HfZrRhCu (Amm2)
functional: r2SCAN
450 nm reflectance: 46 %
550 nm reflectance: 50 %
633 nm reflectance: 55 %
650 nm reflectance: 56 %

Ga₂Mg₃Ca (Immm, orthorhombic)
functional: r2SCAN
450 nm reflectance: 66 %
550 nm reflectance: 66 %
633 nm reflectance: 65 %
650 nm reflectance: 65 %

HfSc₂YN₄ (P2/m, monoclinic)
functional: r2SCAN
450 nm reflectance: 21 %
550 nm reflectance: 10 %
633 nm reflectance: 1 %
650 nm reflectance: 2 %

SnTiCu₂ (P6₃/mmc, hexagonal)
functional: r2SCAN
450 nm reflectance: 53 %
550 nm reflectance: 52 %
633 nm reflectance: 55 %
650 nm reflectance: 55 %

Cu₃La₄O₄Se₄ (I4̄2m, tetragonal)
functional: r2SCAN
450 nm reflectance: 23 %
550 nm reflectance: 19 %
633 nm reflectance: 20 %
650 nm reflectance: 21 %

Rh₂MgY (P4/mmm, tetragonal)
functional: r2SCAN
450 nm reflectance: 47 %
550 nm reflectance: 55 %
633 nm reflectance: 57 %
650 nm reflectance: 57 %

AlInMg₂ (R3̄m, rhombohedral)
functional: r2SCAN
450 nm reflectance: 85 %
550 nm reflectance: 84 %
633 nm reflectance: 77 %
650 nm reflectance: 74 %

LaRh2Al3 (Cmcm)
functional: r2SCAN
450 nm reflectance: 44 %
550 nm reflectance: 50 %
633 nm reflectance: 55 %
650 nm reflectance: 57 %

NiLaBaO₄ (I4mm, tetragonal)
functional: r2SCAN+U
450 nm reflectance: 16 %
550 nm reflectance: 12 %
633 nm reflectance: 14 %
650 nm reflectance: 15 %

AuHo (Cmcm, orthorhombic)
functional: r2SCAN
450 nm reflectance: 57 %
550 nm reflectance: 60 %
633 nm reflectance: 66 %
650 nm reflectance: 66 %

Ga3Bi2 (R-3c)
functional: r2SCAN+rVV10
450 nm reflectance: 66 %
550 nm reflectance: 68 %
633 nm reflectance: 66 %
650 nm reflectance: 66 %

Ga₄Pt₃RhLa₂ (P4̄m2, tetragonal)
functional: r2SCAN
450 nm reflectance: 49 %
550 nm reflectance: 51 %
633 nm reflectance: 54 %
650 nm reflectance: 55 %